Formula	Symmetry	Theory	E<sub>f</sub> [eV atom⁻¹]
HgZnSSe	Pmm2	LDA	-0.50